Computed values

| Formula | Symmetry | System | Method | Remark | Result |
|---|---|---|---|---|---|
| Si₂N₂O with an amorphous structure | - | one He atom | rev-vdW-DF2 on r2SCAN+rVV10 geometries | not checked against measurements; a learned potential made the glass | solution energy at the lowest site (from the free gas, negative if bound, median over 5 cells) 0.01 eV |
| InAs | F4̄3m, no. 216 | extrinsic SF on (111), periodic images 56 Å apart | DFT-r2SCAN | not checked against measurements; a shift away from the gap comes only from the repetition | computed band gap narrowing -0.003 eV; valence band edge relative to the perfect crystal's 0.008 eV; conduction band edge relative to the perfect crystal's 0.011 eV |
| CuAl₂ | I4/mcm, no. 140 | free-standing (110) nanofilm (thickness 1.84 nm), ordered nitrogen adsorption at 4.9 atoms/nm² on the upper face of a slab of 17 atomic planes, each side ending in Al initially 1.35 Å from the Al plane beneath, conduction along [11̄1̄] at 300 K | PBEsol on rescaled r2SCAN geometries | not checked against measurements | ballistic conductance per width 12.7 G₀/nm; ballistic conductance per cross-sectional area 0.533 ×10¹⁵ S/m²; ratio to the bulk's ballistic conductance per area 0.543; ratio to the bulk's conductivity (at the same constant relaxation time) 0.339; ratio to the clean film's ballistic conductance (along the same crystal direction) 0.661 |
| loss of one H atom from adsorbed CH₃NCH₂ to the Al/Sc-terminated Al₃Sc(111) surface, leaving CH₃NCH* and H* | - | - | optB88-vdW//rev-vdW-DF2 | the same calculation in rev-vdW-DF2 missed its lab check | activation barrier from the adsorbed reactant 0.63 eV; energy of the transition state relative to the gas-phase reactant -1.43 eV |